{"compound": "Au4 Ce1 Zn2", "space_group": "I4/mmm", "method": "r²SCAN+SOC", "net magnetization [μB/atom]": 0.13}
{"compound": "(110)-oriented Co1 Fe1 Sb2 Ti2 surface", "space_group": "I4̄2d", "system": "slab thickness = 4.1 Å", "method": "GAM", "remark": "doubtful", "net magnetization [μB/atom]": 0.17}
{"compound": "LaMnTiGe2", "space_group": "I-4m2", "system": "(100) surface, 8.1 Å film", "method": "GGA-PBEsol", "remark": "doubtful", "net magnetization [μB/atom]": 0.33}
{"compound": "(001)-oriented Fe3 Ni4 surface", "space_group": "Immm", "system": "slab thickness = 8.7 Å", "method": "r²SCAN", "net magnetization [μB/atom]": 1.70}
{"compound": "(010)-oriented Eu1 Ir1 Sn2 surface", "space_group": "Cmcm", "system": "slab thickness = 16.5 Å", "method": "HSE", "net magnetization [μB/atom]": 1.76}
{"compound": "(100)-oriented Fe1 La1 Si3 surface", "space_group": "I4mm", "system": "slab thickness = 4.1 Å", "method": "GGA-PBEsol", "net magnetization [μB/atom]": 0.39}
{"compound": "(001)-oriented Al4 Mo1 Ti1 surface", "space_group": "Imma", "system": "slab thickness = 12.1 Å", "method": "DFT-LDA", "net magnetization [μB/atom]": 0.00}
{"compound": "Co2 Cr9 Ir1", "space_group": "Immm", "method": "GGA-PBEsol", "net magnetization [μB/atom]": 0.29}
{"compound": "Se6 Ti2 V1", "space_group": "C2/m", "method": "HISS", "net magnetization [μB/atom]": 0.17}
{"compound": "(110)-oriented Co4 Ga5 Rh1 surface", "space_group": "P4/mmm", "system": "slab thickness = 6.1 Å", "method": "r²SCAN", "remark": "doubtful: the cell isn't fully relaxed", "net magnetization [μB/atom]": 0.24}
{"compound": "Al1 Au1 Pr1", "space_group": "Pnma", "method": "GAM", "net magnetization [μB/atom]": 0.92}
{"compound": "CrBO4", "space_group": "I-4", "method": "r²SCAN+rVV10", "net magnetization [μB/atom]": 0.17}
{"compound": "VTe2", "space_group": "R3m", "system": "sheet, 1 layer", "method": "rev-vdW-DF2", "net magnetization [μB/atom]": 0.33}
{"compound": "Al3 Co4 Ga1 Hg4 Rh4", "space_group": "P4̄3m", "method": "SOGGA", "net magnetization [μB/atom]": 0.05}
{"compound": "Co1 Fe1 Ti1 V1", "space_group": "F4̄3m", "method": "r²SCAN", "net magnetization [μB/atom]": 0.44}
{"compound": "Ni4 Pd1", "space_group": "Immm", "method": "HSE", "remark": "doubtful: the cell isn't fully relaxed", "net magnetization [μB/atom]": 0.74}